PET-OMat-S (machine-learned potential) gives Li3SbO4 (I4/mmm) (remark: without LO-TO splitting) an ω_max(Γ) of 684 cm⁻¹.